Computed values

[r2SCAN meta-GGA] Rh₃NiB₂ (rhodium nickel boride) (space group C2/m, #12), (100)-oriented surface, t_film = 5.5 Å: work function = 4.67 eV
[r2SCAN+D3(BJ)] delta-Sb₂Te, tellurium-site selenium (Se_Te) (6-fold site), 1 of 12 replaced: substitution energy = -0.22 eV
[rev-vdW-DF2] La₃Pt₃P₂ (lanthanum platinum phosphide) (space group Cmcm, #63), (010)-oriented surface, t_film = 11.0 Å (remark: doubtful: it includes the strain energy of another functional's geometry): surface energy = 1.20 J/m²
[r2SCAN meta-GGA] Ta3Nb4Rh, (110) film, about 9 Å thick, with Mo for the outermost Nb: density of states within about 0.2 eV of the Fermi level = 0.972 states/eV per atom
[DD-PBE0] InAl3N4 (space group Pm), neutral N vacancy (site 6 of 8), 32-atom cell (remark: doubtful): calculated widest gap near the Fermi level = 2.751 eV, net spin moment of the cell = 0.500 μB, largest spin moment on one atom = 0.036 μB
[HSE06 hybrid DFT] MgMn₄O₈ (magnesium manganese oxide) (space group C2, #5): calculated widest gap near the Fermi level = 2.693 eV, calculated gap between filled and empty levels = 2.693 eV, largest spin moment on one atom = 3.438 μB
[HSE06 hybrid DFT] Sr₃Al₂SnGe (strontium aluminum tin germanide) (space group Imm2, #44), (100)-oriented surface, t_film = 10.8 Å: density of states within about 0.2 eV of the Fermi level = 0.508 states/eV per atom
[DFT (PBEsol)] HfZr₃CN₂ (space group C2, #5): volume = 13.7 Å³ per atom